We ran GFN1-xTB (tight binding) on SiGe7 [P-43m] ((001) in-plane biaxial strain of -0.5%) and found that its volume is 23.9 Å³/atom.
We ran GGA-PBEsol on MgCrPBr [Pmm2] and found that its volume is 24.4 Å³/atom.